Computed values

F in place of one Ni atom 4.4 Å below the Ni-terminated δ-Ni2Si(100) surface, axes b < a < c; RPBE on rescaled rev-vdW-DF2 geometries (remark: the same calculation in rev-vdW-DF2 missed its lab check on pure metals; the clean slab may be magnetic); energy to replace nickel with fluorine, using ferromagnetic solid nickel and gas-phase HF minus ½ H2 as reservoirs: 3.37 eV
I-substituted Al3Ti(110) (Al-terminated, one Al → I, site depth 5.4 Å); RPBE on rescaled rev-vdW-DF2 geometries (remark: the same calculation in rev-vdW-DF2 missed its lab check on pure metals); ΔE for host + HI(g) → host with I replacing one Al + ½ H2(g) + Al(s): 2.49 eV
C in place of one Si atom in the top plane of the Si/Ti-terminated C54-TiSi2(131) surface, indexed with a < b < c, C off-site after relaxation; RPBE on rescaled rev-vdW-DF2 geometries (remark: the same calculation in rev-vdW-DF2 missed its lab check on pure metals); substitution energy of C for Si (C referenced to gas-phase CH4 minus 2 H2, Si to solid Si): 3.13 eV; segregation energy ΔE_seg referenced to a like site 4.6 Å beneath the surface (negative values favour this site): -1.28 eV
Cu-substituted TaSi2(10-12) (Si-terminated, one Si → Cu, site depth 4.2 Å); rev-vdW-DF2 (remark: this method missed its lab check on pure metals); substitution energy E_sub (Cu on the Si site, elemental solid reference states): 1.28 eV
P in place of one Si atom 4.5 Å below the Si-terminated CoSi2(111) surface; r2SCAN+rVV10 on rescaled rev-vdW-DF2 geometries (remark: the same calculation in rev-vdW-DF2 missed its lab check on pure metals; the thin clean slab is slightly more stable with its upper planes slid); E_form(P_Si) with respect to PH3(g) − 3/2 H2(g) and solid Si: -0.13 eV; segregation energy ΔE_seg referenced to a like site 6.1 Å beneath the surface (negative values favour this site): 0.01 eV
Br substituting for one Cu atom at a depth of 5.4 Å in Cu(100); rev-vdW-DF2 (remark: this method missed its lab check on pure metals); ΔE for host + HBr(g) → host with Br replacing one Cu + ½ H2(g) + Cu(s): 2.07 eV
Sn in place of one Nb atom 4.1 Å below the Si-terminated NbSi2(10-12) surface; RPBE on rescaled rev-vdW-DF2 geometries (remark: the same calculation in rev-vdW-DF2 missed its lab check on pure metals); Sn-for-Nb substitution energy vs. α-Sn(s) and Nb(s): 4.60 eV
W substituting for one Pd atom at a depth of 4.5 Å in Pd(111); r2SCAN+rVV10 on rescaled rev-vdW-DF2 geometries (remark: the same calculation in rev-vdW-DF2 missed its lab check on pure metals); substitution energy E_sub (W on the Pd site, elemental solid reference states): -1.38 eV
substitutional N at the Cu site 3.5 Å below the Al-terminated θ-CuAl2(001) surface, N does not stay on-site when relaxed; r2SCAN+rVV10 on rescaled rev-vdW-DF2 geometries (remark: the same calculation in rev-vdW-DF2 missed its lab check on pure metals; metastable, as the impurity lies lower away from the site); E_form(N_Cu) with respect to NH3(g) − 3/2 H2(g) and solid Cu: 1.25 eV
Mg in place of one Ir atom 4.6 Å below the stepped Ir(211) surface; BEEF-vdW on rescaled rev-vdW-DF2 geometries (remark: the same calculation in rev-vdW-DF2 missed its lab check on pure metals); substitution energy E_sub (Mg on the Ir site, elemental solid reference states): -0.50 eV
In substituting for one Al atom at a depth of 4.2 Å in Al/Ni-terminated NiAl(110); BEEF-vdW on rescaled rev-vdW-DF2 geometries (remark: the same calculation in rev-vdW-DF2 missed its lab check on pure metals); E_form(In_Al) with respect to InH3(g) − 3/2 H2(g) and solid Al: -0.39 eV
substitutional Ge on the Rh site 0.8 Å below the Si-terminated (011) surface of MnP-type RhSi, b < a < c setting, Ge relaxes off-site; rev-vdW-DF2 (remark: this method missed its lab check on pure metals; metastable, as the impurity lies lower away from the site); substitution energy E_sub (Ge on the Rh site, elemental solid reference states): 1.71 eV
B-substituted Rh(110) (one host atom replaced in the top layer), B does not stay on-site when relaxed; rev-vdW-DF2 (remark: this method missed its lab check on pure metals); E_form(B_Rh) with respect to BH3(g) − 3/2 H2(g) and solid Rh: -1.44 eV; segregation energy ΔE_seg referenced to a like site 5.2 Å beneath the surface (negative values favour this site): -1.37 eV
O_Mo defect at a depth of 2.3 Å in Mo/Si-terminated tetragonal MoSi2(110), O does not stay on-site when relaxed; RPBE on rescaled rev-vdW-DF2 geometries (remark: the same calculation in rev-vdW-DF2 missed its lab check on pure metals); O_Mo defect formation energy with chemical potentials from gas-phase H2O minus H2 for O and the elemental solid for Mo: 3.97 eV; segregation energy ΔE_seg referenced to a like site 4.6 Å beneath the surface (negative values favour this site): -0.29 eV
single Cu impurity on a subsurface Ni site 4.0 Å deep in ferromagnetic Ni(111); RPBE on rescaled rev-vdW-DF2 geometries (remark: the same calculation in rev-vdW-DF2 missed its lab check on pure metals); formation energy of substitutional Cu on the Ni site, referenced to solid Cu and ferromagnetic solid Ni: 0.19 eV
Br substituting for one Si atom in the outermost atomic layer of Si-terminated ZrSi2(021), axes c < a < b, Br relaxes off the site; rev-vdW-DF2 (remark: this method missed its lab check on pure metals); ΔE for host + HBr(g) → host with Br replacing one Si + ½ H2(g) + Si(s): -1.97 eV; segregation energy ΔE_seg referenced to a like site 5.6 Å beneath the surface (negative values favour this site): -4.21 eV